ZrAuGa (P-6m2); GGA-PBEsol; unit cell dimension a 4.329 Å; c-axis lattice parameter 6.676 Å; calculated density 10.97 g/cm³; average nearest-neighbor distance ⟨dNN⟩ 2.656 Å
TiCr5Al2 (P-4m2); rev-vdW-DF2; electronic DOS in a window of about ±0.2 eV centered on the Fermi energy 0.780 states/eV per atom
W2Co2NiRh (C2), +1.6% biaxial (001) strain at constant perpendicular cell length; HSE; calculated bandgap 0.00 eV
Nb6WSi (Pm-3), constrained to the V6WSi lattice; HSE; bulk modulus B0 476 GPa
SrBi2O4 (C2/m), under an applied pressure of 3 GPa; mTASK; calculated Eg^dir 3.859 eV
CoNiAl2 (Fm-3m); GGA-PBEsol; volume per atom 11.5 Å³/atom
MgLa2CoAg (P4/mmm); WC; electronic DOS in a window of about ±0.2 eV centered on the Fermi energy 0.644 states/eV per atom
HfMo2S8 (P-3m1); rVV10; effective mass of electrons 0.81 m0
Au2CdSnS4 (Pmn21), on the lattice of Au2CdGeS4; WC; calculated bandgap 0.75 eV
Na9NTe3 (Pm-3m); LDA (VWN); calculated bandgap 0.71 eV
Sc5In3 (I4/mmm); MACE-MPA-0 (machine-learned potential); elastic-constant Debye temperature TD 307.8 K
SnGe (C2/m), -1.2% biaxial strain in the (010) plane; r²SCAN (remark: doubtful); average band velocity magnitude at EF 9.349 10⁵ m/s
AgBiS2 (R-3m); r2SCAN+D3(BJ); calculated Eg^dir 1.429 eV
Zr2TiNi2Si3 (Cmc21); r2SCAN+rVV10; volume per atom 14.8 Å³/atom
Cs2Cu2HfTe4 (C222); HSE; calculated Eg^dir 2.162 eV; median photon energy hν for optical transitions 5.404 eV
Cd2HgZnS4 (Pm); Stillinger-Weber (force field); bulk modulus B0 65 GPa
C4H9N5 (C2/c), -1% biaxial strain in the (001) plane; HSE06+D3; calculated bandgap 6.98 eV
benitoite-type BaSi4O9; M05-2X; calculated bandgap 9.23 eV
Cd3Zn2Se3Te2 (Cm), -0.75% uniaxial strain along [100]; r²SCAN; unit cell dimension a 22.39 Å; unit-cell edge length b 4.318 Å; c-axis lattice parameter 6.122 Å; calculated density 5.585 g/cm³; average nearest-neighbor distance ⟨dNN⟩ 2.570 Å; min. Se–1NN distance 2.455 Å
In2B6N5P3 (P3m1); GGA-PBEsol; volume per atom 10.3 Å³/atom
InAlPAs (Pmm2), under an applied pressure of 1.5 GPa; GGA-PBEsol (remark: without LO-TO splitting); highest phonon wavenumber at q = 0 (without LO–TO splitting) 413 1/cm
V6CrGe (Pm-3); r²SCAN; calculated bandgap 0.00 eV
Pb3STeSe (C2/m), under biaxial strain of +1.2% in the (100) plane; HSE; longest Pb–X distance (X = first-shell neighbor) 3.225 Å; εzz (z normal to the (100) plane) -1.255 %
thortveitite-type In2Ge2O7 (C2/m), -3.6% biaxial strain in the (100) plane, other dimensions held; TM; calculated bandgap 2.45 eV; vs experiment: unstrained In2Ge2O7 (C2/m): band gap 4.43 eV
Ni2Cu2Al3 (I4mm), under biaxial strain of -1.2% in the (001) plane; rev-vdW-DF2; electronic DOS in a window of about ±0.2 eV centered on the Fermi energy 0.324 states/eV per atom
Au5Ni2 (I4/mmm), under an applied pressure of 2 GPa; GGA-PBEsol (remark: doubtful); net magnetization 0.11 Bohr magnetons per atom
Fe6CoNi (P-6m2); LDA (VWN); electronic DOS in a window of about ±0.2 eV centered on the Fermi energy 1.610 states/eV per atom; largest atomic spin magnetic moment 2.395 Bohr magnetons
bismuth niobate (Cmc21), uniaxially strained by +1% along [010]; r²SCAN (remark: doubtful: the result may have an error that comes from the set-up or the analysis); effective mass of electrons 0.97 m0
perovskite LuGaO3; r²SCAN; calculated Eg^dir 4.626 eV
CuBSSe (Cc), under an applied pressure of 12 GPa; HSE; volume per atom 14.1 Å³/atom
Fe4Ni5 (I4/m); r²SCAN; electronic DOS in a window of about ±0.2 eV centered on the Fermi energy 0.869 states/eV per atom; spin polarisation of the electronic states near the Fermi level -66.53 %; largest atomic spin magnetic moment 2.939 Bohr magnetons
Fe2TeSeS2 (Pm), under biaxial strain of +2% in the (100) plane; GGA-PBEsol; strain energy per atom 9.906 meV per atom; mean in-plane stress (negative in compression) 5.141 GPa; electronic DOS in a window of about ±0.2 eV centered on the Fermi energy 0.261 states/eV per atom